Calculated properties

With r²SCAN, we obtain for Ga₆AsP₅ (No. 21) a volume per atom of 21 Å^3/atom.
With PBEsol, we obtain for CoPt6Sn (P4/mmm) (+1% biaxial strain in the (001) plane) a volume per atom of 15 Å^3/atom.
With r²SCAN, we obtain for Ge2Sn4Se5Te (P3m1) a volume per atom of 27 Å^3/atom.
Calculations on NaNbWO6 (P-421m) (-1% biaxial strain in the (001) plane) with HSE06 yield a volume per atom of 12 Å^3/atom.
With PET-OMat-S (machine-learned potential), we obtain for Ni₆NbSi (No. 123) a volume per atom of 12 Å^3/atom.
With TM, we obtain for La₂MgSiO₆ (No. 148) a volume per atom of 11 Å^3/atom.
Calculations on strontium iron niobate (Sr₂FeNbO₆) (No. 12) with SOGGA (remark: not the ground state) yield a volume per atom of 12 Å^3/atom.
Calculations on Ta2Mo5 (I4/mmm) with EAM (force field) yield a volume per atom of 16 Å^3/atom.
With PET-OMat-S (machine-learned potential), we obtain for Fe5PtCoNi3 (P4mm) a volume per atom of 12 Å^3/atom.
With LDA, we obtain for Cu₂Ru (No. 63) a volume per atom of 12 Å^3/atom.
Calculations on AgAuBa (No. 12) with r²SCAN yield a volume per atom of 29 Å^3/atom.
Calculations on Ga₂Al₄IrCe (No. 123) (under 6 GPa pressure) with r²SCAN-L yield a volume per atom of 17 Å^3/atom.